Simulation summary

At the r2SCAN+rVV10 level, a film of Ti(0001) on K2Te(111) shows a shortest nearest-neighbour distance across the interface of 3.01 Å and an interface dipole of 3.79 eV.
At the r2SCAN+rVV10 level, Fm-3m DyH2(111) on P63/mmc BN(0001) shows a shortest nearest-neighbour distance across the interface of 3.02 Å and an interface dipole of 0.470 eV.
At the r2SCAN+rVV10 level, a film of Au(100) on FeF2(001) shows a shortest nearest-neighbour distance across the interface of 2.64 Å and an interface dipole of 1.48 eV.
According to r2SCAN+rVV10, a film of Nb(110) on GeS(100) has a shortest nearest-neighbour distance across the interface of 2.39 Å and an interface dipole of 0.261 eV.